DFT results

1. decomposition of surface-bound HCOOH to surface-bound CHOH and O on Rh(111) with 3.0 coadsorbed CH2CHCH2 per nm², simulation cell of 1.01 nm² in the surface plane: RPBE//rev-vdW-DF2 reverse activation barrier from the separately adsorbed products 0.67 eV, apparent activation energy relative to the gas-phase reactant 1.59 eV, transition-state destabilisation relative to the clean surface, both energies referenced to the gas (positive = less stable) 0.39 eV
2. reaction Si2H6* → 2 SiH3* on Si-terminated C54-TiSi2(111) precovered with 4.4 CH3CH(CH3)O per nm², simulation cell of 1.36 nm² in the surface plane: rev-vdW-DF2 (remark: this method missed its lab check on clean surfaces' barriers; the surface itself rearranges; an adsorbed state may be short-lived; the layer has a lower arrangement that the search missed; counts from the reactant's rearranged layer; the top may be too high, as its layer is in a higher form than the reactant's; the search may have missed a lower arrangement of the layer; only an estimate, as no saddle converged) reverse activation barrier from the separately adsorbed products 0.54 eV